First-principles data

At the r²SCAN level, Sr4InBi (Pmmn) shows an electrons per atom (filled shells, Bi 6p) of 4.9 and a band centre from the Fermi level (filled shells, Bi 6p) of -2.50 eV.

According to r²SCAN, Sc2Hf2Sn2N (I4/mmm) has an electrons per atom (filled shells, Sc 3d) of 1.8, a band centre from the Fermi level (filled shells, Sc 3d) of -1.90 eV, an electrons per atom (filled shells, Hf 5d) of 2.9, a band centre from the Fermi level (filled shells, Hf 5d) of -2.83 eV, an electrons per atom (filled shells, Sn 5s) of 1.4 and a band centre from the Fermi level (filled shells, Sn 5s) of -7.95 eV.